First-principles data

hydroxylated monoclinic ZrO2(-111), with 4.5 bridging OH per nm², surface Zr atom (bonded to 6 O, and to N of the adsorbate; 1.3 Å below the adsorbate-free surface's top heavy atom) beside intact adsorbed benzotriazole, coverage 0.75 per nm² by PBEsol ΔSCF on r2SCAN+rVV10 geometries (remark: its lab check passed, but had no case like this; its calibration, in a metal, may not carry over; at best metastable, as a reacted form is lower; a bond of the surface opens; less sure for a transition metal in a compound) => core-level Zr 3d5/2 binding energy (from the vacuum level of the adsorbate-free surface, calibrated to one measured line) 186.00 eV